Calculated properties

compound	case	theory	remark	result
W_Si at the (112)[11̄0] STGB in C11b MoSi₂	1.22 solutes per nm² of boundary	LAK + Landauer transport	the same calculation in r2SCAN missed its lab check on pure metals' clean boundaries; may not be converged; sensitive to the cell, as the crystal has few channels	excess specific resistance relative to the clean boundary -5 fΩ m²; specific resistance (resistance × area) 11.4 fΩ m²; mean electron reflectivity 57.0 %; conductance per area from the Landauer formula 0.05008 ×10¹⁵ S/m²
free pair of neutral phosphorus and cesium atoms	lowest-lying state found, unrestricted orbitals	scalar-relativistic r2SCAN	-	net number of unpaired electrons at 2 Å 0.00; net number of unpaired electrons at 2.2 Å 0.00; net number of unpaired electrons at 2.4 Å 2; net number of unpaired electrons at 2.6 Å 2
dissociation RuO(Me-amd)* → RuO* + Me-amd* on the Ru(101̄1) surface	Me-amd: N,N'-dimethylacetamidinate	harmonic transition-state theory on RPBE//rev-vdW-DF2	-	log10(kf/s⁻¹) at 200 °C 13.0; log10(kf/s⁻¹) at 300 °C 13.1; log10(kf/s⁻¹) at 400 °C 13.1; log10 of the site-normalized backward rate constant in s⁻¹ at unit coverages, 300 °C 10.9
the reactant complex of the gas-phase ligand exchange WF6 + AlH(CH3)2 → WHF5 + Al(CH3)2F	singlet	ωB97M-V//ωB97X-D3(BJ)	not checked against measurements	H(298 K) − ΣH(free reactants, 298 K) -16.5 kJ mol⁻¹
gaseous Si(CH2tBu)F3	name: trifluoro(neopentyl)silane	ωB97M-V//ωB97X-D3(BJ)	not checked against measurements	vertical ionization energy 11.23 eV; ionization energy (adiabatic, cation in loosely held pieces) 9.78 eV
BH₂OH adsorbed on the Mo(111) surface	-	rev-vdW-DF2	this method missed its lab check	chemisorption or physisorption energy (negative if bound) -1.91 eV; formation energy taking BH₃(g), H₂O(g) and H₂(g) as reference states -3.35 eV
amorphous In-Ga-Zn oxide (In:Ga:Zn = 3:2:1)	O atom (bonded to 3 In and 1 Zn at 1.89 to 2.44 Å), defect-free, quenched sample 2	r2SCAN with semicore states	such values missed their lab check; a learned potential made the glass	¹⁷O quadrupolar coupling constant C_Q 3.86 MHz
aqueous Si–O hydrolysis (cluster: Si(OSiH₃)(OH)₂-OSiH₃, model for: SiO₂, reagent: H2O, assisting species: HF)	3 additional explicit H₂O, etchant at 1 mol L⁻¹, associative reaction path	ωB97M-V/C-PCM//B3LYP-D4	this method missed its lab check	effective activation Gibbs energy at 25 °C (maximum rise above the lowest preceding minimum, reactants included) 98.1 kJ mol⁻¹; log₁₀(k_TST/s⁻¹) per bond (25 °C, [etchant] = 1 M) -4.4
interstitial O atom in the vicinity of the a-HfO₂/a-InGaZnO₄ interface	1.8 Å into the amorphous HfO2 from interface 1, bonded to 3 Hf at charge +2, bonded to 1 Ga + 2 Hf + 1 In at charge -2	TASK	one site in one model; the defect moves or rebonds away from this site; its depth differs with its charge; the same calculation in HSE06 missed its lab check	effective correlation energy U_eff at charge state -1 -1.67 eV
B-doped wurtzite GaN with B on 8.33% of cation sites	(0001) thin film under +1% biaxial strain, one quasirandom Ga₄₄B₄N₄₈ supercell, monodomain state	LDA	not checked against measurements	second-order elastic constant C11 368 GPa; second-order elastic constant C12 126 GPa; second-order elastic constant C13 100 GPa; second-order elastic constant C33 406 GPa; second-order elastic constant C44 105 GPa
a free-standing (011) film of 8 cation layers cut from polar orthorhombic (Pca21) ZrO2	polar axis c, with 1 HF taken up on each face per 38 Å² cell	PBEsol on r2SCAN+rVV10 geometries	not checked against measurements	energy of the parent bulk crystal relative to the bulk monoclinic (P21/c) phase 52.3 meV per cation
gas-phase dissociation ZnEtI → ZnEt + I	-	B2GP-PLYP-D3(BJ)//ωB97X-D3(BJ)	not checked against measurements	bond dissociation energy at 0 K 3.41 eV